PBEsol ΔSCF on r2SCAN geometries predicts that Si-site Al complexed with Si-site vanadium in 4H-SiC (4H polytype, charge 0, on the Si site with 4 C at 1.89 to 1.90 Å and the Si site with 4 C at 1.88 to 1.89 Å, atom: V with 4 C at 1.88 to 1.94 Å, part of the defect) (remark: such values missed their lab check, which had only other elements; less sure, as charge may have moved towards the hole) has a core-level shift of the V 2p binding energy, referenced to vanadium (V) substituting for Si in charge state +1 of -0.47 eV.